LuCsO2 (P6_3/mmc), keeping the RbLuO2 lattice
functional: r2SCAN
mean distance to the nearest neighbour: 2.416 Å
mean distance from the Cs site to its 6 nearest neighbours: 2.920 Å

RhMgKCl6 (P312), keeping the RbMgRhCl6 lattice
functional: r2SCAN
mean distance to the nearest neighbour: 2.479 Å
mean distance from the K site to its 6 nearest neighbours: 3.271 Å

YTlS2 (R-3m), on the lattice of YTlSe2
functional: r2SCAN
mean distance to the nearest neighbour: 2.965 Å
mean distance from the S site to its 3 nearest neighbours: 2.819 Å

Al3PSb2 (P3m1), ε = +1.6% along [0001], all other strain components zero
functional: r2SCAN
mean distance to the nearest neighbour: 2.533 Å
shortest distance from Sb to its first shell of neighbours: 2.628 Å
longest distance from Sb to its first shell of neighbours: 2.697 Å

AlGaYAs3 (C222_1), keeping the InGaAlAs3 lattice
functional: r2SCAN
mean distance to the nearest neighbour: 2.471 Å
mean distance from the Y site to its 4 nearest neighbours: 2.715 Å

Tl2FBr (R-3m), keeping the Cs2FBr lattice
functional: HSE06
mean distance to the nearest neighbour: 3.256 Å
mean distance from the Tl site to its 3 nearest neighbours: 3.162 Å

CuRuHfSi2 (I-4m2), (001) biaxial strain, ε_∥ = +2.25%, ε_⊥ = 0
functional: r2SCAN
mean distance to the nearest neighbour: 2.474 Å
shortest distance from Hf to its first shell of neighbours: 2.947 Å
longest distance from Hf to its first shell of neighbours: 3.218 Å

Sn2Ti2Te3SSe4 (P1), under +1.2% shear between [010] and [001]
functional: HSE06
mean distance to the nearest neighbour: 2.441 Å
shortest distance from S to its first shell of neighbours: 2.262 Å
longest distance from S to its first shell of neighbours: 2.428 Å